The As–N complex (AsSi–NO) in alpha-quartz silica (defect charge -1, electron spin 1/2, point symmetry ~C1) was studied in DD-PBE0 on HSE06 geometries (remark: this charge is never the stable one), where its total net spin on arsenic atoms equals 0.39 electrons, its total net spin on nitrogen atoms equals 0.09 electrons, its total net spin on oxygen atoms equals 0.51 electrons and its total net spin on silicon atoms equals 0.01 electrons.